Within r2SCAN, monoclinic GaInO3 is found to have a net magnetization of 0.00 μB/atom.
Within r2SCAN+rVV10, Hf4BN3 (space group I4/mmm) is found to have a net magnetization of 0.00 μB/atom.
NiYSi2 (space group Cmcm) was studied in r2SCAN, where its net magnetization equals 0.00 μB/atom.
Within r2SCAN, Fe2P-type Pt2Ge (space group P-62m) is found to have a net magnetization of 0.00 μB/atom.
Ba7Sr8SnO32 (space group P1) was studied in r2SCAN0, where its net magnetization equals 0.00 μB/atom.
Ni6MnHf (space group P63/mmc) was studied in r2SCAN, where its net magnetization equals 0.70 μB/atom.
Within r2SCAN, IrBa3NaO6 (space group R-3c) is found to have a net magnetization of 0.00 μB/atom.
Within HSE06, Sr7Ag8CrAs8O32 (space group P1) (remark: the magnetic order is undecided) is found to have a net magnetization of 0.07 μB/atom.
Within PBEsol, GaCoEr (space group Pnma) (remark: 4f moments left out) is found to have a net magnetization of 0.00 μB/atom.
La12Y11InO48 (space group Cm) was studied in r2SCAN, where its net magnetization equals 0.00 μB/atom.
Ni2Ti4O (space group Fd-3m) was studied in r2SCAN, where its net magnetization equals 0.44 μB/atom.
Within r2SCAN+rVV10, ordered Mg0.5Hg0.5Te (space group P-4m2) is found to have a net magnetization of 0.00 μB/atom.
Bi3NaO4Br2 (space group Amm2) was studied in r2SCAN, where its net magnetization equals 0.00 μB/atom.
Within r2SCAN+rVV10, sulfur (S) (space group P3221) is found to have a net magnetization of 0.00 μB/atom.
Within HSE06, TiGe2O6 (space group C2/c) is found to have a net magnetization of 0.00 μB/atom.
In8Cu7PbS16 (space group I-4) was studied in r2SCANh, where its net magnetization equals 0.00 μB/atom.
Within r2SCAN+rVV10, In2TeS2 (space group Cmc21) is found to have a net magnetization of 0.00 μB/atom.
Within r2SCAN, Na4OI2 (space group I4/mmm) is found to have a net magnetization of 0.00 μB/atom.
Ga3Ni8Mn4Ge (space group R-3m) was studied in r2SCAN, where its net magnetization equals 1.16 μB/atom.
IrTiBa3O7 (space group Cmcm) was studied in r2SCAN (remark: the magnetic order is undecided), where its net magnetization equals 0.08 μB/atom.
Hf3SiO8 (space group I-42m) was studied in HSE06, where its net magnetization equals 0.00 μB/atom.
Within r2SCAN+rVV10, Ga4HgAs4Se (space group R3m) is found to have a net magnetization of 0.00 μB/atom.
Within r2SCAN+rVV10, Al2AuTi (space group P4/mmm) is found to have a net magnetization of 0.00 μB/atom.
Nd2Zn15Ge2 (space group R-3m) was studied in PBEsol (remark: 4f moments left out), where its net magnetization equals 0.00 μB/atom.